{"formula": "alpha-aluminium oxide", "case": "molybdenum replacing aluminum, charge 0, spin 3/2, about C3 symmetry, nucleus: Al with 6 O at 1.84 to 1.97 Å, 2.84 Å from the atom with the most spin, mean of 3 alike", "xc": "HSE06 hybrid DFT", "remark": "the isotropic part lacks core polarization", "isotropic ²⁷Al hyperfine coupling a [MHz]": 2.96, "axial ²⁷Al hyperfine coupling b (A∥ = a + 2b) [MHz]": 0.71}
{"formula": "2H-aluminum nitride", "case": "lithium replacing aluminum paired with titanium replacing aluminum, charge -2, spin 1/2, about Cs symmetry, nucleus: Al with 4 N at 1.86 to 1.92 Å, 3.26 Å from the atom with the most spin, mean of 2 alike", "xc": "DD-PBE0 on HSE06 geometries", "remark": "the isotropic part lacks core polarization", "isotropic ²⁷Al hyperfine coupling a [MHz]": 10.7, "axial ²⁷Al hyperfine coupling b (A∥ = a + 2b) [MHz]": 0.91}